Calculated properties

[HSE06 on r2SCAN geometries] amorphous InGaZnO4 of low density (5.53 g/cm³), O atom (bonded to 1 Ga and 3 Zn; 3.80 Å from the defect) at interstitial H (charge +1; as a hydroxyl; nearest metals Zn at 2.5 Å, Ga at 2.5 Å, Zn at 2.5 Å, Ga at 2.7 Å and Zn at 3.0 Å) (remark: such values missed their lab check; a learned potential made the glass): ¹⁷O C_Q = -3.54 MHz